[GGA-PBEsol] Pd2MnGa (Fm-3m): DOS within ~0.2 eV of EF = 0.483 states/eV per atom, mean magnitude of the group velocity on the Fermi surface = 6.368 10⁵ m/s, spin polarisation near the Fermi level = -19.94 %, largest on-site spin moment = 3.728 μB